Simulation summary

Task: estimate the HSEsol result for the (11-20) surface of YRhAl4Ge2 (space group R-3m) (8.2 Å film) (remark: doubtful: it includes the strain energy of another functional's geometry).
Answer: surface energy 1.42 J/m²

Q: What does PET-OMAD-S (machine-learned potential) give for the (100) surface of Y<sub>3</sub>CBi (space group P4/mbm) (10.3 Å film) (remark: doubtful)?
A: The surface energy is 0.91 J/m².

Task: estimate the PET-OMat-S (machine-learned potential) result for the (110) surface of Sc2FePt (space group P4/mmm) (4.5 Å film).
Answer: surface energy 1.18 J/m²

Q: What does PET-MAD-S 1.6 (machine-learned potential) give for the (110) surface of Li2PtAl (space group F-43m) (6.4 Å film)?
A: The surface energy is 1.13 J/m².

Task: estimate the PET-MAD-S 1.6 (machine-learned potential) result for the (001) surface of Nb2WMo8 (space group C2/m) (6.8 Å film).
Answer: surface energy 3.11 J/m²

Task: estimate the PET-OMat-S (machine-learned potential) result for the (110) surface of YScCu (space group I4mm) (11.7 Å film).
Answer: surface energy 0.88 J/m²

Task: estimate the PBEsol+D3(BJ) result for the (11-20) surface of In<sub>4</sub>N<sub>3</sub>As (space group P3m1) (7.3 Å film) (remark: doubtful: it includes the strain energy of another functional's geometry).
Answer: surface energy 1.11 J/m²

Q: What does r2SCAN give for the (110) surface of ScNbP (space group Pnma) (9.4 Å film) (remark: doubtful: it includes the strain energy of another functional's geometry)?
A: The surface energy is 2.02 J/m².

Q: What does PBEsol give for the (10-11) surface of Co<sub>3</sub>Al<sub>4</sub> (space group R-3m) (6.8 Å film)?
A: The surface energy is 2.33 J/m².

Q: What does HSEsol give for the (100) surface of TaNb2W8 (space group C2/m) (7.8 Å film) (remark: doubtful: it includes the strain energy of another functional's geometry)?
A: The surface energy is 3.89 J/m².

Q: What does HSE06 give for the (110) surface of RhNiAl<sub>2</sub> (space group Fm-3m) (16.6 Å film) (remark: doubtful: it includes the strain energy of another functional's geometry)?
A: The surface energy is 1.64 J/m².

Q: What does N12 give for the (100) surface of Sc3Se2S (space group Immm) (9.4 Å film) (remark: doubtful: it includes the strain energy of another functional's geometry)?
A: The surface energy is 0.90 J/m².